* a-TiO<sub>2</sub> with an OH site density of 4.1 sites/nm², MoO2Cl2 adsorbed on a full inhibitor layer of bis(dimethylamino)dimethylsilane (bound by SiMe2(NMe2)2 + H* → SiC4H12N* + C2H7N; 2.0 per nm²), less one molecule per cell,, 1.46 nm² cell: r2SCAN+rVV10 (remark: not checked against measurements; one patch of a glass that a learned potential made) molecular adsorption energy (negative if bound) -1.07 eV
* W (110), bare, inhibitor layer of HCOOH (bound by HCOOH → CHO2* + ½ H2), 1.48 nm² cell: RPBE//r2SCAN+rVV10 (remark: r2SCAN+rVV10 missed its lab check on layers' densities and losses) reaction energy per added molecule (from 4.7 to 6.1 per nm²) -1.48 eV, reaction energy per added molecule (from 6.1 to 6.7 per nm²) -0.58 eV